{"formula": "orthorhombic CrW2Ta3", "sg": "Cmmm", "xc": "r2SCAN", "sizes of spin moments (with spin-orbit coupling, Cr) [μB]": 1.50}
{"formula": "rhombohedral Fe2MgBiO6", "sg": "R3", "xc": "r²SCAN+U", "sizes of spin moments (with spin-orbit coupling, Fe) [μB]": 3.89, "net spin moment (with spin-orbit coupling) [μB per formula unit]": 0.93}